First-principles data

crystal	symmetry	case	functional	calculated minimum direct band gap [eV]
O3SrZr	Pnma, orthorhombic	+2.4% uniaxial deformation along [100]	r²SCAN	4.258